Calculated properties

formula & space group & case & method & calculated E$_g$^dir [eV] \\
\hline
orthorhombic CuNaH$_2$S$_2$ & #49 & -1% biaxial strain in the (010) plane & HSE03 & 2.764 \\